Simulation summary

| compound | symmetry | system | theory | remark | result | lab value |
|---|---|---|---|---|---|---|
| Mg2Sc3AlO8 | R-3m | - | DFT-HSE06 | - | computed Eg 6.1 eV | - |
| zinc selenide | P3m1 | +2% (0001) biaxial strain | DFT-r2SCAN | - | lattice strain perpendicular to the (0001) planes -1.170 % | - |
| VAgZn2 | P4/mmm | - | DFT-PBEsol | without LO-TO splitting | highest phonon wavenumber at q = 0 (without LO–TO splitting) 246 cm-1 | - |
| Ga5PAs4 | I-4m2 | - | DFT-r2SCAN | - | lowest zone-center optical phonon frequency (negative if imaginary) 65.01 cm-1; average lattice thermal conductivity at 300 K 32.51 W/mK; phonon thermal conductivity perpendicular to the c-axis at 300 K 36.71 W/mK; isotropic average of the lattice thermal conductivity tensor at 300 K in the absence of isotopic disorder 33.18 W/mK | GaP0.2As0.8 (alloy, F-43m): thermal conductivity = 0.2 W/(cm K) (polycrystal, 273 K, Te-, Se- or Si-doped, n = 2-4e18 cm-3) |